DFT results

| formula | symmetry | case | method | remark | result |
|---|---|---|---|---|---|
| CaP2N4 | Cc | - | DFT-PBEsol | - | B0 113 GPa |
| NiMn₃Fe₂ | C2/m, monoclinic | - | rVV10 | not the ground state; doubtful | calculated bandgap energy 0.00 eV |
| defect zinc blende Si₃P₄ | - | +1.5% biaxial strain parallel to (110) | DFT (LDA) | - | calculated bandgap energy 0.24 eV |
| L21 InCu₂Sc | - | +2% biaxial strain in (001), no Poisson relaxation | hybrid DFT (HSE06) | - | DOS within ~0.2 eV of EF 0.294 states/eV per atom; mean carrier speed at the Fermi energy 7.324 10⁵ m/s; total energy per atom referenced to zero strain 8.537 meV atom⁻¹; average of the two in-plane principal stresses (tension taken as positive) 3.859 GPa |
| PbBiO2F | P21/m | - | DFT (r2SCAN) | - | shortest O–X distance (X in the first shell) 2.267 Å; longest O bond length in the first coordination shell 2.461 Å |
| RuNbAs | F4̄3m, cubic | - | PET-OMat-S+D3(BJ) (machine-learned potential) | - | ΔEf -0.42 eV/atom |
| OsSrK₂O₆ | Fm3̄m, cubic | - | hybrid DFT (HSE06) | - | effective mass of electrons 0.85 m0 |
| Al₆As₅Sb | Pmm2, orthorhombic | - | hybrid DFT (HSE06) | - | calculated bandgap energy 1.53 eV |
| Zn₄LaCa | F4̄3m, cubic | - | PET-OMat-S (machine-learned potential) | - | GH 22.33 GPa; Young's modulus (Voigt–Reuss–Hill average) 57.93 GPa; stiffness matrix element C11 72.25 GPa; stiffness matrix element C12 35.27 GPa; stiffness matrix element C44 25.33 GPa; Hill-averaged Poisson ratio 0.297 |
| AlB2-type ZrB₂ | - | - | HISS | without LO-TO splitting | top zone-centre optical mode 824 cm^-1 |
| Bi₃Zr₄AsSe₄ | Cm, monoclinic | - | DFT (r2SCAN) | - | ΔEf -0.98 eV/atom |
| NbVPd8 | Cmmm | - | PET-OMat-S (machine-learned potential) | - | B0 164 GPa |
| Hf3AuAl3Si2 | P-62m | - | DFT-PBEsol | - | ΔEf -0.57 eV/atom |
| PdTa₃ | Pm3̄n, cubic | - | DFT (r2SCAN) | - | ΔEf -0.16 eV/atom |
| Fe3PtB2 | Fmm2 | - | DFT-PBEsol | - | ΔEf -0.25 eV/atom |
| Ba3Lu4O9 | R3 | +1.2% biaxial strain in the (10-10) plane | DFT (r2SCAN) | - | lowest zone-center optical phonon frequency (negative if imaginary) 28.84 cm^-1; average high-frequency dielectric constant 3.992; direction-averaged n(0) 1.998 |